Janus PtSSe, 2D slab, 1 layer by PBE+D3(BJ) -> cleavage energy 0.64 J/m2